Simulation summary

Si3N4 [No. 176], β-Si3N4-type structure, in hydrostatic tension by DFT-PBEsol (remark: not checked against measurements) → ideal hydrostatic tensile strength (first maximum of the true stress) 41.4 GPa, mean linear engineering strain corresponding to the ideal strength 13 %
B at the coincidence interface of Rh(111) with Si-terminated 3C-SiC(111), one solute atom per 0.75 nm², matched at 4:3 surface cells, rotated by 30°, SiC strained by 0.7% and 0.7% by DFT-r2SCAN (remark: this method missed its lab check; an idealized interface, with no sites tried inside the SiC; a lower, rearranged form isn't counted; the conductor would break within itself first) → change in Griffith work of interfacial separation per solute atom (Rice-Wang, negative if embrittling), solute on the rhodium fracture surface -0.02 eV, change in ideal work of separation per area, solute remaining on the Rh surface 0.00 J m-2
amorphous In-Ga-Zn-O (In:Ga:Zn = 4:1:1), O atom (of a hydroxyl; neighbours Zn at 2.08 Å (which has 4 O), In at 2.17 Å (5 O), In at 2.31 Å (5 O); H at 1.009 Å; 1.01 Å from the defect) at interstitial H (charge +1; as a hydroxyl; nearest metals Zn at 2.4 Å, In at 2.5 Å, In at 2.6 Å, In at 2.7 Å and In at 2.7 Å), 1 eV broadening, energy scale calibrated to ZnO's measured peak by LAK with a full core hole on r²SCAN geometries (remark: such values missed their lab check; a learned potential made the glass) → X-ray absorption onset E_onset at the O K edge (0.25 Mb criterion) 532.87 eV, O K-edge XAS centroid (528–548 eV) 539.61 eV, E_peak (O K-edge XAS, peak 1 of 3) 534.8 eV, hν at the 2nd of 3 O K-edge absorption maxima 539.1 eV, hν at O K-edge XAS peak 3 of 3 545.9 eV
single Ni atom on freestanding 1H-WSe2 monolayer with one Se vacancy in the top Se layer, at the transition state for passing through by r²SCAN+rVV10 (remark: the path crosses beside the opening) → energy cost of deforming the sheet 2.06 eV
a free-standing (001) film of 6 cation layers cut from non-polar orthorhombic (Pbcn) ZrO2, indexed on a 5.0 × 5.6 × 5.2 Å cell, with 1 H2O taken up on each face per 28 Å² cell by HSE06 on r²SCAN+rVV10 geometries (remark: the same calculation in r2SCAN+rVV10 missed its lab check; the Pbcn crystal isn't quite a minimum; it may have no barrier to the lower form; rough, as the bare film leaves this phase; only metastable) → total-energy change on adsorption per H2O added to the pristine slab (negative if stabilizing) -1.252 eV
TiN(111) with a complete O monolayer at the would-be N positions and 1/3 ML of H bound to O, F atom (in F4S, which has no bond to the surface; bonded to S; one of 2 alike) of reacted SF6 (split into F4S (with no bond to the surface) and 2 × F (on Ti)), coverage 1.08 per nm² by r²SCAN on r²SCAN+rVV10 geometries (remark: an idealized termination; other products may be lower) → F Bader charge (ground state) -0.66 e, initial-state ΔBE(F 1s) range across like atoms (max − min) 0.09 eV
elementary step CFCOH* + * → CFCO* + H* on Ru(0001) by r²SCAN+rVV10//rev-vdW-DF2 (remark: the same calculation in rev-vdW-DF2 missed its lab check) → forward barrier Ea,fwd, referenced to the adsorbed reactant 1.12 eV, apparent activation barrier, referenced to the gas-phase reactant -3.69 eV
interstitial H in amorphous In-Ga-Zn oxide (In:Ga:Zn = 2:1:1) by HSE06 (relaxed in HSE06) (remark: a learned potential made the glass; not checked against measurements; only 8 of 32 sites gave a value; in r2SCAN it would probably ionise first at some sites; a larger cell would probably lower r2SCAN's barrier at most sites) → site-to-site standard deviation of the minimum single-hop barrier from metal-bound H to a hydroxyl, q = -1 0.34 eV
r-TiO2 (rutile phase), (111) film at +0.5% biaxial strain, space group C2, the ideal rutile cell's axes a ≤ b by DFT-PBEsol (remark: not checked against measurements; its symmetry isn't settled; undoped rutile TiO2 comes out much too soft) → average Ti polar off-centering along a 0.000 Å, average b-axis polar displacement of titanium atoms 0.000 Å, average polar displacement of Ti along c 0.000 Å, P_ionic from formal oxidation states 0.0 μC/cm2
a-InZnO (In:Zn = 1:1), In atom (bonded to 6 O; 2.98 Å from the defect) at interstitial H (charge +1; as a hydroxyl; nearest metals Zn at 2.4 Å, Zn at 2.6 Å, In at 2.6 Å, In at 2.8 Å and In at 3.0 Å) by DFT-r2SCAN (remark: not checked against measurements; a learned potential made the glass; without the cell's charged background, about 0.2 eV higher per unit of positive charge; with the core hole its sign may differ) → initial-state contribution to the In 1s binding energy shift from the average over In atoms in the defect-free film 0.22 eV, In 1s binding energy shift in the initial-state approximation, relative to the same atom without the defect 0.20 eV
interstitial oxygen in amorphous In2O3, at a site where it rests at charge 0 as a peroxide ion, with O bonded to In at 2.18 Å, In at 2.49 Å, In at 2.54 Å, and O bonded to In at 2.11 Å, In at 2.36 Å, In at 2.45 Å by DFT-r2SCAN (remark: a learned potential made the glass; not checked against measurements, and a related check on crystals missed; the RPA puts such levels lower in energy; one site in one model) → Ec − ε(0/2-) 0.84 eV
H atom loss from gaseous C6HF5 to form C6F5, parent molecule: pentafluorobenzene by PBE0-D3(BJ)//ωB97X-D3(BJ) (remark: not checked against measurements) → bond cleavage energy at 0 K 4.92 eV